First-principles data

## ordered CdSe0.5Te0.5 (space group P-4m2, tetragonal)
DFT (LDA) results
mean atomic volume: 29.7 Å^3/atom

## C3Nb2V (space group P-3m1, trigonal)
DFT-r2SCAN results
mean atomic volume: 10.5 Å^3/atom